When diffusion of interstitial gallium in rhombohedral LaAlO3 (path: the lowest for long-range travel, charge +1) is calculated with GGA-PBEsol (remark: rough, as the host's stress is far from linear; a rival form or path lies close; not checked against measurements), the migration volume (positive if pressure raises the barrier) is 4.8 Å³, the slope of the migration barrier with tensile biaxial strain in the (001) plane is -127 meV/%, the slope of the migration barrier with tensile strain under uniaxial stress along [100] (minimum over orientations) is -59 meV/% and the slope of the migration barrier with tensile strain under uniaxial stress along [100] (maximum over orientations) is 56 meV/%.